First-principles data

La,Mo-codoped polar orthorhombic Hf0.5Zr0.5O2 (Pca2₁) with 12.5% La and 6.25% Mo on the cation sites, cell and ions relaxed to zero stress, single Hf13Zr13La4Mo2O64 SQS cell; r2SCAN+rVV10; effective coordination number (ECN) of Mo 4.8; mean bond distance of Mo to its bonded neighbours 1.879 angstrom; effective coordination number (ECN) of O 3.0; mean bond distance of O to its bonded neighbours 2.119 angstrom